At the r²SCAN with semicore states level, an O atom (bonded to 1 In, 1 Ga and 2 Zn at 1.97 to 2.16 Å) in InGaZnO4 (amorphous) (non-defective cell, melt-quench realization 2) (remark: such values missed their lab check; a learned potential made the glass) shows a quadrupole coupling C_Q of ¹⁷O of 2.57 MHz.